First-principles data

crystal  system  method  remark  integrated spin density in charge state +1 [μB]  d_min(Ge-Hf) across the vacancy, q = +1 [Å]  Hirshfeld spin on the main spin-bearing atom, Ge, q = +1 [μB]
HfO₂/Ge(001) interface with a nearby oxygen vacancy  0.4 Å into the amorphous HfO2 from interface 1, the upper (001) face of Ge against HfO2, at a site bonded to 2 Ge + 1 Hf  HSE06 hybrid DFT  one site in one model; the carrier is trapped on other atoms nearby  1  3.61  0.42